r²SCAN+rVV10 predicts that tetragonal Ba$_{2}$Sc$_{2}$Bi$_{2}$S(001) surface (#139) (outermost layer Ba, subsurface Bi) has an average surface stress (f$_{xx}$ + f$_{yy}$)/2 (positive in tension) of 0.6 N/m.
r²SCAN predicts that the (010) surface of LaMgFe2Al7 (Pbam) (ending in Al over LaAl2) has an average surface stress (f$_{xx}$ + f$_{yy}$)/2 (positive in tension) of 0.6 N/m.
r²SCAN+rVV10 gives the (001) surface of C3H10N2TeZn (Pbcm) (ending in H over H and N) an average surface stress (f$_{xx}$ + f$_{yy}$)/2 (positive in tension) of 0.1 N/m.
r²SCAN predicts that the (101) surface of MgPd5Te (P4/mmm) (ending in half a plane of Pd over Pd and Pd) has an average surface stress (f$_{xx}$ + f$_{yy}$)/2 (positive in tension) of 0.6 N/m.
r²SCAN+rVV10 predicts that the (010) surface of CuTiSn2S5 (Cmc21) (ending in Sn over S, S, TiS and Sn) has an average surface stress (f$_{xx}$ + f$_{yy}$)/2 (positive in tension) of 0.7 N/m.
r²SCAN predicts that the (110) surface of U2Pt2In (P4/mbm) (ending in half a plane of In over U) has an average surface stress (f$_{xx}$ + f$_{yy}$)/2 (positive in tension) of 0.8 N/m.
r²SCAN predicts that tetragonal Hf$_{4}$CuP(100) surface (#124) (outermost layer a half-occupied layer of Cu, subsurface Hf) has an average surface stress (f$_{xx}$ + f$_{yy}$)/2 (positive in tension) of 1.9 N/m.
r²SCAN predicts that the (011) surface of Ti3Pt5 (Ibam) (ending in half a plane of Pt over half a plane of Pt and Pt) has an average surface stress (f$_{xx}$ + f$_{yy}$)/2 (positive in tension) of 2.8 N/m.
r²SCAN predicts that cubic Ni$_{2}$FeO$_{4}$(110) surface (#227) (outermost layer a half-occupied layer of O, subsurface a half-occupied layer of Ni, a half-occupied layer of O and NiFeO$_{2}$) has an average surface stress (f$_{xx}$ + f$_{yy}$)/2 (positive in tension) of 0.3 N/m.
r²SCAN predicts that ThCr2Si2-type LaPd$_{2}$As$_{2}$(103) surface (outermost layer Pd, subsurface As) has an average surface stress (f$_{xx}$ + f$_{yy}$)/2 (positive in tension) of 1.0 N/m.
r²SCAN predicts that cubic Ti$_{6}$Co$_{7}$Al$_{16}$(100) surface (#225) (outermost layer a half-occupied layer of Co, subsurface Ti) has an average surface stress (f$_{xx}$ + f$_{yy}$)/2 (positive in tension) of -0.1 N/m.
r²SCAN predicts that the (110) surface of Ca5Ag4Zn (P4/mmm) (ending in Ca5Ag4Zn over Ca5Ag4Zn) has an average surface stress (f$_{xx}$ + f$_{yy}$)/2 (positive in tension) of 0.5 N/m.